crystal	system	theory	result
the reactant complex of the gas-phase abstraction RhH(PF3)4 + CH3 → Rh(PF3)4 + CH4	doublet	ωB97X-D3(BJ)	d(Rh–H) for the bond broken by the reaction 1.59 Å; Mayer bond order of the Rh–H bond broken in the reaction 0.76; d(C–H) for the bond formed by the reaction 4.72 Å; C–H Mayer BO (bond made in the reaction) 0.00
vapor-phase abstraction reaction of RhH(CO)4 with chlorine atoms producing Rh(CO)4 and HCl	-	ωB97X-D3(BJ)	R_Rh–H (reacting bond in reactant 1) 1.58 Å; Mayer bond order in reactant 1 of the Rh–H bond involved in the reaction 0.78; first reactant's Hirshfeld charge on rhodium 0.16 e